Fe$_{6}$BGe$_{2}$ (P-62m), neutral germanium vacancy defect, supercell of 27 atoms
functional: PBEsol
mean outward displacement of first-shell atoms from the defect site: -0.062 Å
maximum host-atom displacement: 0.088 Å

Ba2Ag4Ga3Al (C222), neutral Al-on-Ag antisite (site 1 of 3), 30-atom cell
functional: r²SCAN
mean outward displacement of first-shell atoms from the defect site: -0.005 Å
maximum host-atom displacement: 0.207 Å

In3GaAl2N6 (R3), neutral Al-on-In antisite, 24-atom cell
functional: HSE06
mean outward displacement of first-shell atoms from the defect site: -0.197 Å
maximum host-atom displacement: 0.212 Å

ordered CdS$_{0.5}$Te$_{0.5}$ (I-42d), neutral antisite tellurium on the sulfur sublattice, supercell of 40 atoms
functional: HSE06
mean outward displacement of first-shell atoms from the defect site: 0.226 Å
maximum host-atom displacement: 0.228 Å